- Ir₂Ru₃ (P-6m2), Mn incorporated on the Ir sublattice (site 2 of 2), 25% Mn: HSE density of states within about 0.4 eV of the Fermi energy 0.676 states/eV per atom
- plutonium(III) bromide (Cmcm): rVV10 unit-cell edge length a 4.073 Å, lattice parameter b 12.79 Å, c lattice constant 9.214 Å
- Pd₂SnY (P6₃/mmc): GGA-PBEsol bulk elastic modulus 120 GPa
- La2AlSi (P21/m), (100) surface, 5.8 Å film: GGA-PBEsol density of states within about 0.2 eV of the Fermi energy 1.300 states/eV per atom
- CsBH4 (F-43m), (001) surface, 14.4 Å film: HSE calculated band-gap energy 6.67 eV
- Cd₇Se₃Te₄ (R3m): r2SCAN+D4 calculated largest spacing between adjacent energy levels near the Fermi level 0.653 eV, calculated E_gap (HOMO-LUMO) 0.653 eV
- AgCdLaP₂ (P3m1), Co incorporated on the Ag sublattice, 1 in 9: r2SCAN+rVV10 calculated largest spacing between adjacent energy levels near the Fermi level 0.866 eV, calculated E_gap (HOMO-LUMO) 0.866 eV
- MgRb₂Se₄Zn₂ (C2/m), Cu incorporated on the Mg sublattice, 1 in 4: r²SCAN calculated E_gap (HOMO-LUMO) 0.636 eV
- CaGa₁₀Ru₄Sr (C2/m): r2SCAN+D3(BJ)-ATM volume per atom 17.9 Å³/atom
- Au₂Nb (P6/mmm), Ti incorporated on the Au sublattice, 1 in 18: r²SCAN (remark: doubtful) substitution energy 0.44 eV
- Co2AlSi2 (P-3m1), As substituting for Co, 16.7% As: PBEsol+DMFT largest persistent d-electron local moment in the paramagnet 0.058 μ_B, largest unscreened (instantaneous) d-shell local moment 1.304 μ_B
- Ru3CuAl6 (Amm2), (010) surface, 4.3 Å film: r²SCAN mean NN distance 2.506 Å, slab thickness between the outermost nuclei 2.503 Å, shortest nearest-neighbor distance 2.465 Å
- Ga₃InO₈Pb₂ (R-3m): HSE alloy formation enthalpy from the Fd-3m parent compounds PbIn₂O₄ and PbGa₂O₄ -18.73 meV atom⁻¹
- CoFe₉Mn₃Ni₂ (Cm): HSEsol calculated band-gap energy 0.00 eV
- GeLaPd₂Sb (P4/nmm): HSE calculated band-gap energy 0.00 eV
- AuBi₃Ca₄ (P4/mmm), Hg incorporated on the Au sublattice, 1 in 4: optB86b-vdW density of states within about 0.4 eV of the Fermi energy 0.378 states/eV per atom
- Na4InBr5, (100) film, about 14 Å thick ({310} on the underlying cubic axes), with Li for the outermost Na: r²SCAN CBM depth below vacuum 1.97 eV
- Mo₂Se₈TiW (Pmm2), neutral Mo self-interstitial, 24-atom cell, from the pure elements: optB86b-vdW (remark: doubtful: it includes the strain energy of another functional's geometry) energy of formation 2.72 eV
- Au₆Hf₂Ru(001) surface (C2/m), 6.2 Å film: GGA-PBEsol E_vac − E_F 4.72 eV
- copper germanium sulphide (Imm2), Sb incorporated on the S sublattice (next to 3 Cu and 1 Ge), 1 in 15: r²SCAN density of states within about 0.4 eV of the Fermi energy 0.204 states/eV per atom
- CaP₄Ru₆ (P-6m2), neutral N at an interstitial site, 33-atom cell: r²SCAN density of states within about 0.4 eV of the Fermi energy 0.520 states/eV per atom
- Co₂Mn(010) surface (Cmcm), 12.7 Å film: r²SCAN (remark: doubtful) E_vac − E_F 4.52 eV
- As₂SSb₄Te₃ (Cm): r2SCAN+D3(BJ) ⟨d_NN⟩ for S 2.446 Å, ⟨d_NN⟩ for Te 2.804 Å
- AlGa₄N₄P (Imm2), neutral vacant P site, 50-atom cell: r²SCAN average outward displacement of the defect's nearest neighbors -0.192 Å, maximum change in position of a host atom 0.420 Å
- InNiY₂, slab cut parallel to the (110) plane, about 7 Å thick (on the ordered crystal's own axes), with Al for the outermost In: GGA-PBEsol E_vac − E_F 3.35 eV
- ordered ZnS₀.₁Te₀.₉ (Cm), I incorporated on the Te sublattice (site 9 of 9), 5.56% I: HSE (remark: doubtful) net spin magnetisation per cell 0.000 μ_B, maximum local spin moment 0.000 μ_B
- C₄HfSi₂Ta(11-20) surface (P3m1), 8.1 Å film: r²SCAN E_vac − E_F 3.41 eV
- AlAu₂Cu₂Ga₃Zr₄ (Cmm2): MACE-MPA-0 (machine-learned potential) E_f -0.39 eV/atom
- K2CaSn2S4 (C2/m), (100) surface, 19.5 Å film: TM CBM depth below vacuum 2.87 eV
- Hf₂SeTe₅Zr (P3m1): r2SCAN+D3(BJ) E_f -1.10 eV/atom
- B4 magnesium selenide, Sb incorporated on the Se sublattice, 1 in 24: r2SCAN+rVV10 (remark: doubtful: it includes the strain energy of another functional's geometry) substitution energy 3.68 eV
- ScRu4Sn3 (I4/mmm): MVS (remark: doubtful) density of states within about 0.4 eV of the Fermi energy 0.277 states/eV per atom